First-principles data

LaNi2P2 in I4/mmm (+2% biaxial strain in the (001) plane) was studied in DFT-r2SCAN, where its product of resistivity and electron mean free path along the c direction equals 12.78 10⁻¹⁶ Ω m², its strain energy equals 8.011 meV per atom and its mean in-plane stress (negative in compression) equals 4.233 GPa.
Mo2Co in I4/mcm was studied in DFT-r2SCAN, where its product of resistivity and electron mean free path along the c direction equals 7.828 10⁻¹⁶ Ω m².
LaCu2B2C in I4/mmm was studied in DFT-r2SCAN, where its product of resistivity and electron mean free path along the c direction equals 16.75 10⁻¹⁶ Ω m².
Mg₂Ni₃In in No. 166 was studied in DFT-r2SCAN, where its product of resistivity and electron mean free path along the c direction equals 10.52 10⁻¹⁶ Ω m².